Simulation summary

orthorhombic Sc2S3(001)/tetragonal HgI2(001) stack | r2SCAN+rVV10 | W_sep 0.274 J/m² | shortest interfacial contact distance 3.05 Å | interface dipole 0.358 eV
Pnma TiSi(001) on Cmcm Al2TiO5(011) | r2SCAN+rVV10 (remark: this method failed a lab check: work of separation) | W_sep 1.11 J/m²
orthorhombic BaTi4O9 (BT4) [Pmmn] | G₀W₀@r2SCAN (with r2SCAN's spin-orbit coupling added) | calculated min. direct gap (G0W0, incl. SOC) 4.90 eV | calculated G0W0+SOC direct–fundamental gap difference 0.22 eV
Ima2 Ca2Ga2O5(010) on R3c BiAlO3(11-20) | r2SCAN+rVV10 with HSE06 band edges | valence band discontinuity ΔEv (positive if higher in Ca2Ga2O5) 0.165 eV | conduction band discontinuity ΔEc (positive if higher in Ca2Ga2O5) 0.490 eV
GaAs/Al0.875Ga0.125As on GaAs(001) | HSE06 + spin-orbit coupling | conduction band discontinuity ΔEc (positive if higher in Al0.875Ga0.125As) 0.152 eV | valence band discontinuity ΔEv (positive if higher in GaAs) 0.508 eV | calculated band gap of GaAs 1.30 eV | calculated band gap of Al0.875Ga0.125As 1.96 eV
trigonal Ca2SF2 [P-3m1] | DFT-HSE06 | calculated band gap 4.78 eV
orthorhombic MgGeN2(010)/cubic Rb2S(110) stack | r2SCAN+rVV10 | W_sep 0.627 J/m² | shortest interfacial contact distance 2.32 Å | interface dipole 1.67 eV
LaScO3/CaTi0.25Zr0.75O3 heterostructure, (001) orientation, at the in-plane lattice constant of LaScO3 | a dielectric-dependent hybrid + spin-orbit coupling | valence band discontinuity ΔEv (positive if higher in LaScO3) 0.280 eV | calculated band gap of LaScO3 6.17 eV | calculated band gap of CaTi0.25Zr0.75O3 4.84 eV